First-principles data

A (10-12)-oriented surface of ordered Cs₀.₅Li₁.₅Pt₃ (P6/m, no. 175) was studied in r²SCAN, where its specific surface energy equals 0.90 J/m².

Within r2SCAN+rVV10, a (100)-oriented surface of NiFe₂As₂Te₄ (P2₁/c, no. 14) is found to have a specific surface energy of 0.53 J/m².

Within r²SCAN, a (101)-oriented surface of LaRh₂B₂C (I4/mmm, no. 139) is found to have a specific surface energy of 1.88 J/m².

Within r2SCAN+rVV10, the (001) surface of Sr2Ti2As2H3 (I4/mmm) is found to have a specific surface energy of 1.13 J/m².

Within r²SCAN, a (001)-oriented surface of Sr₂Pt₂Cd (Immm, no. 71) is found to have a specific surface energy of 0.72 J/m².

Within r2SCAN+rVV10, the (10-10) surface of Yb3Si5 (P-62m) is found to have a specific surface energy of 1.27 J/m².

A (112)-oriented surface of Sr₅Ge₃ (I4/mcm, no. 140) was studied in PBE, where its specific surface energy equals 0.55 J/m².

Within r²SCAN, a (118)-oriented surface of CuZnS₂ (P-4m2, no. 115) is found to have a specific surface energy of 0.55 J/m².

Within r²SCAN, a (001)-oriented surface of KThPt₂ (Pmmn, no. 59) is found to have a specific surface energy of 0.13 J/m².

A (001)-oriented surface of CaAlTeI₃ (P2₁/m, no. 11) was studied in r2SCAN+rVV10, where its specific surface energy equals 0.12 J/m².

A (001)-oriented surface of Bi₂O₂Te (I4/mmm, no. 139) was studied in r2SCAN+rVV10 (remark: may be polar), where its specific surface energy equals 1.17 J/m².

Within r2SCAN+rVV10, a (011)-oriented surface of Yb₃GeO (Pnma, no. 62) is found to have a specific surface energy of 1.31 J/m².

A (110)-oriented surface of CuAuO₃ (Cc, no. 9) was studied in r2SCAN+rVV10, where its specific surface energy equals 1.11 J/m².

A (311)-oriented surface of ScPb (Fm-3m, no. 225) was studied in r2SCAN+rVV10 (remark: perhaps lowered by a distortion), where its specific surface energy equals 0.78 J/m².

Within r²SCAN, a (10-10)-oriented surface of Pt₃CuB (P3m1, no. 156) is found to have a specific surface energy of 1.42 J/m².

Within r2SCAN+rVV10, the (401) surface of Ca3La8N9H2 (C2/m) is found to have a specific surface energy of 0.88 J/m².